First-principles data

1. Ga₄PdIr₃La₂ (space group P4̄m2): r²SCAN unscreened Drude ħω_p 3.80 eV, lowest principal unscreened plasma frequency 2.70 eV, position of the lowest plasmon resonance 13.38 eV, solar-weighted absorptance of an optically thick sample 40 %, T_lum (film thickness 10 nm) 24 %, hyperbolic spectral bandwidth Δ(ħω) 0.00 eV
2. Bi₃Y₄Se (space group Cmmm): r²SCAN+rVV10 bare plasma frequency ωpl 3.46 eV, r.m.s. Fermi speed 7.24 ×10⁵ m/s, ρ0 × λ 29.8 ×10⁻¹⁶ Ω m², minimum plasma energy ħω_p 3.40 eV, largest principal plasma frequency 3.53 eV, ρ0λ along the best axis 28.8 ×10⁻¹⁶ Ω m²
3. AuZnF₅ (space group P1̄): r²SCAN mean atomic volume 14 Å³ per atom
4. MoFr₂Br₆ (space group Fm3̄m): r²SCAN+U+rVV10 4d-projected electron count per Mo site in the occupied bands 4.5, occupied Mo 4d band centre relative to the VBM -2.91 eV, 4p-projected electron count per Br site in the occupied bands 5.4, occupied Br 4p band centre relative to the VBM -1.49 eV